[the study of a defect (r2SCAN+rVV10, along one configuration coordinate)] BeZn2CdS4 [I-42m], phosphorus incorporated on the sulfur sublattice: room-temperature spectral width of the acceptor emission = 0.36 eV, total Huang-Rhys (HR) factor of the defect centre = 10.7